Simulation summary

Compound & Symmetry & Case & Functional & Remark & Result \\
\hline
IrO2 & P42/mnm & Be migration by the vacancy mechanism, on Ir's site, paired with a vacancy of Ir & optB86b-vdW on r2SCAN geometries & not checked against measurements; a structure wasn't relaxed in its final electronic state; a lower path may be missing; activation energies built on it missed their lab check & diffusion barrier along [1-10] 3.57 eV; upper bound on the barrier to 3D long-range migration, Em 3.97 eV; highest saddle-point energy for solute jumps, relative to the most stable solute–vacancy pair 3.66 eV \\
IrAl & Pm-3m & vacancy-mediated migration of Rh, substitutional on the Al site, paired with V_Al & r2SCAN meta-GGA & not checked against measurements; the ideal crystal is unstable in this method; an upper bound; activation energies built on it missed their lab check & Em (3D) 2.29 eV; highest saddle-point energy for solute jumps, relative to the most stable solute–vacancy pair 1.71 eV \\
diffusion of the interstitial B along the (112)[1-10] symmetric tilt grain boundary in C11b WSi2 & - & - & DFT (PBEsol) & not checked against measurements; a path might leave an antisite behind & diffusion barrier along [1-10] 2.80 eV; diffusion barrier along [11-1] 2.12 eV; lowest-direction migration energy relative to bulk 0.58 eV; migration barrier in the easiest direction minus the bulk's, plus the segregation energy -1.41 eV \\
NiSi2 & Fm-3m & vacancy-mediated migration of Cu, substitutional on the Ni site, paired with V_Ni & optB86b-vdW on r2SCAN geometries & not checked against measurements; an upper bound; activation energies built on it missed their lab check & Em (3D) 2.94 eV; highest saddle-point energy for solute jumps, relative to the most stable solute–vacancy pair 2.31 eV \\
RuSi & Pm-3m & vacancy-mediated migration of Y, substitutional on the Si site, paired with V_Si & r2SCAN meta-GGA & not checked against measurements; activation energies built on it missed their lab check & Em (3D) 2.57 eV; highest saddle-point energy for solute jumps, relative to the most stable solute–vacancy pair 2.57 eV \\